formula, symmetry, system, method, remark, result, experimental value
Co3Ta, -, "(0001)-cut slab, thickness ≈ 10 Å, Al substituted for the outermost Co", PBEsol, -, average nearest-neighbour interatomic distance 2.466 Å; thickness d from the bottommost to the topmost atom 9.154 Å; nearest-neighbour distance from a substitution site to the rest of the slab 2.644 Å, -
monoclinic HfSi2O6, "C2, #5", -, MS2, -, average electron effective mass 0.53 m_e, -
orthorhombic In4PAs2Sb, "Pmm2, #25", -, PBEsol, -, calculated band-gap energy 0.0 eV, -
YSc2N3, Immm, -, LDA, -, enthalpy of formation -2.3 eV atom⁻¹, -
tetragonal CuAg2NaI4, "P-42m, #111", -, PET-MAD-S 1.6 (machine-learned potential), -, V/N 35 A^3/atom, -
thortveitite-type In2Ge2O7(110) slab, -, d_slab = 10.6 Å, LDA, -, IP 7.6 eV, -
B2NP, R3m, "(11-20) surface, 4.3 Å film", LDA, doubtful: it includes the strain energy of another functional's geometry, surface energy 1.3 J m⁻², -
TiNbRu2, -, "(110) film, about 9 Å thick, with Pt for the outermost Ru", PBE, doubtful, density of states within about 0.2 eV of the Fermi energy 0.843 states/eV per atom, -
orthorhombic Sr2Sb2BiP, "Imma, #74", -, LAK, doubtful: it includes the strain energy of another functional's geometry, "energy of mixing ΔE_mix (reference states: SrSbP and SrSbBi, both in space group P4/nmm) 44.07 meV atom⁻¹", -
monoclinic Ca12N4As3P, "Pm, #6", -, PET-MAD-S 1.6 (machine-learned potential), -, "shear modulus (VRH average) 42.97 GPa; Hill Young's modulus EH 105.0 GPa; frequency of the highest optical mode at Γ in the computed cell 503.2 cm-1; energy of mixing ΔE_mix (reference states: Ca3NAs and Ca3NP, both in space group Pnma) 2.063 meV atom⁻¹; νH 0.222; vL (polycrystal) 6.221 km/s", -
α-quartz SiO2, P3221, "(0001) surface, 7.3 Å film", PBE+D3, -, calculated band-gap energy 3.7 eV, "bulk SiO2 (quartz, P3121): band gap 9.0 eV (approximate)"
tetragonal TiZr3O8, "I-42m, #121", -, PBEsol, -, V/N 11 A^3/atom, -